When Zr$_2$SiN$_3$Cl$_3$ in P31m is calculated with r²SCAN+rVV10, the density is 3.93 g cm⁻³, the signed distance to the hull of all other phases (positive above) is 369 meV/atom and the cohesive energy of the solid is 5.50 eV/atom.
We ran r²SCAN+U on TlVCl$_3$ in Pm$\bar{3}$m and found that its density is 4.87 g cm⁻³ and its signed distance to the hull of all other phases (positive above) is 32 meV/atom.
We ran DFT-r2SCAN on NaSrBiF6 in P3 and found that its density is 5.84 g cm⁻³, its signed distance to the hull of all other phases (positive above) is -19 meV/atom and its cohesive energy of the solid is 4.42 eV/atom.
When Zn2TcO4 in P4122 is calculated with DFT-r2SCAN, the density is 6.25 g cm⁻³, the signed distance to the hull of all other phases (positive above) is 19 meV/atom and the cohesive energy of the solid is 4.57 eV/atom.
We ran DFT-r2SCAN on Li$_8$Fe$_3$N$_6$ in Ibam and found that its density is 3.15 g cm⁻³, its signed distance to the hull of all other phases (positive above) is 30 meV/atom and its cohesive energy of the solid is 3.76 eV/atom.
When K2ZrSnS4 in P2/c is calculated with r²SCAN+rVV10, the density is 3.47 g cm⁻³, the signed distance to the hull of all other phases (positive above) is -8 meV/atom and the cohesive energy of the solid is 4.39 eV/atom.
We ran rev-vdW-DF2 on Ti$_2$Cl in P$\bar{3}$m1 and found that its density is 4.03 g cm⁻³ and its DOS at the Fermi level is 1.083 per eV per atom.
We ran r²SCAN+rVV10 on Ba$_2$InO$_3$F in P4/nmm and found that its density is 6.32 g cm⁻³, its signed distance to the hull of all other phases (positive above) is -24 meV/atom and its cohesive energy of the solid is 5.24 eV/atom.